Calculated properties

crystal & case & method & remark & diffusion activation energy Q = E_f + Em along [11-1], stoichiometric crystal at 300 °C [eV] & Q⊥ (E_f + Em) for diffusion perpendicular to [11-1], stoichiometric crystal at 300 °C [eV] \\
\hline
single tungsten atom adsorbed on the Si-terminated (112) facet of C11b-structured WSi2 & lowest-energy displacement pattern found for the top atoms in the termination's own unit cell & RPBE & the same calculation in r2SCAN missed its lab check on pure metals' adatoms; its lowest form is W on Si's site plus Si adatom; a lower path may exist; may depend on the cell's size; uses lower magnetic states in which it wasn't relaxed; this form of the face wouldn't be stable in equilibrium; may not be converged with the cell's size & 3.61 & 3.54 \\